Calculations on gadolinium at the vanadium position (Gd<sub>V</sub>) in K2NiF4-type VSr<sub>2</sub>O<sub>4</sub> (1 in 5) with r²SCAN yield a substitution energy of 0.16 eV.
Calculations on rhodium at the cobalt position (Rh<sub>Co</sub>) in D019 Co<sub>3</sub>Mo (1 in 18) with SevenNet-l3i5 (machine-learned potential) yield a substitution energy of 0.04 eV.